Calculated properties

Compound; Space group; System; Method; Volume [Å³/atom]
LaIr₃Ge₂; P6/mmm; [1-100] axis strained uniaxially by +3%; AM05; 17.7